[PBEsol] U₂SbN₂ (space group I4/mmm): elastic constant C13 = 71.91 GPa, elastic constant C33 = 151.8 GPa, elastic constant C44 = 31.11 GPa, largest spin moment on one atom = 1.166 μB, Poisson's ratio (Hill average) = 0.298, longitudinal speed of sound in a polycrystal = 3.997 km/s
[r2SCAN+rVV10] NaFeAlH₆ (space group P312), neutral interstitial F atom, 72-atom cell, chemical potentials of the pure elements: formation energy = -3.3 eV
[PET-OMAD-S (machine-learned potential)] Cu₆BiAsTe₈ (space group Amm2): transverse speed of sound in a polycrystal = 1.416 km/s, elastic Debye temperature = 158.8 K
[r2SCAN] LaY2Ag6Al6 (space group Fmmm): density of states within about 0.4 eV of the Fermi level = 0.475 states/eV per atom, energy of mixing from YAg2Al2 and LaAg2Al2 in the I4/mmm structure = 0.404 meV/atom
[PBEsol] SrNiAl₂ (space group R3̄m), Ga atom occupying an Al lattice site, substituted fraction x = 1/16: substitution energy = -0.2 eV
[r2SCAN] MgMoIr₂ (space group P4/mmm): density of states within about 0.4 eV of the Fermi level = 0.538 states/eV per atom
[HSE06] Sn7Ge2Si5 (space group Imm2), As substituting for Sn (site 6 of 7), 1 in 14 (remark: doubtful: it includes the strain energy of another functional's geometry): substitution energy = 0.3 eV
[r2SCAN] LaRu₂Si₂N (100) (space group I4/mmm), film thickness 4.1 Å (remark: doubtful): density of states within about 0.2 eV of the Fermi level = 0.390 states/eV per atom